tetragonal Rb2ZnH4 (#139) | N12-SX | computed bandgap: 2.4 eV